First-principles data

HSE run on monoclinic hafnium dioxide, F replacing O neighboring Si replacing Hf (FO–SiHf), ground-state structure at each charge state q (remark: the supercell may bias an open shell's anisotropy; a charge isn't stable at this strain; not checked against measurements) finished: thermodynamic transition level ε(+1/0) relative to the valence band maximum at a hydrostatic volumetric strain of +1.5% = 4.660 eV, ε(+1/0) − E_VBM at -2% biaxial (001) strain = 5.158 eV, ε(+1/0) − E_VBM at +2% biaxial (001) strain = 4.480 eV, (+1/0) charge transition level above the VBM at +1% strain under uniaxial stress along [100] = 4.654 eV